Calculated properties

Fe3Ni (space group Cmmm)
functional: EAM (force field)
remark: doubtful: it relaxed to a cell whose proportions differ from the given one's by over 8%
shear modulus (Hill average): 61.03 GPa
Young's modulus (Hill average): 162.1 GPa
energy relative to the R-3m structure: 4.11 meV/atom
Poisson's ratio (Hill average): 0.328
longitudinal speed of sound in a polycrystal: 5.439 km/s
transverse speed of sound in a polycrystal: 2.753 km/s

CuRhSnSe4 (space group Imma)
functional: MACE-MPA-0 (machine-learned potential)
shear modulus (Hill average): 26.02 GPa
Young's modulus (Hill average): 69.00 GPa
Poisson's ratio (Hill average): 0.326
longitudinal speed of sound in a polycrystal: 3.956 km/s
transverse speed of sound in a polycrystal: 2.010 km/s
elastic Debye temperature: 238.9 K